{"formula": "NiBi2", "sg": "Pa-3", "case": "Pb at the Bi position, 1/16 substitution", "xc": "DFT-r2SCAN", "density of states within about 0.4 eV of the Fermi level [states/eV per atom]": 0.515}
{"formula": "Ca3Zn8In3", "sg": "C2/m", "case": "neutral In vacancy (12-fold site), 28-atom cell", "xc": "vdW-DF2", "density of states within about 0.4 eV of the Fermi level [states/eV per atom]": 0.490}
{"formula": "YAg5", "sg": "F-43m", "case": "Pt at the Ag position (6-fold site), 1/20 substitution", "xc": "DFT-r2SCAN", "density of states within about 0.4 eV of the Fermi level [states/eV per atom]": 0.460}
{"formula": "WMo2Ge3Si3", "sg": "Cm", "case": "Nb at the Mo position (next to 6 Ge and 4 Si), 1/6 substitution", "xc": "DFT (LDA)", "density of states within about 0.4 eV of the Fermi level [states/eV per atom]": 0.233}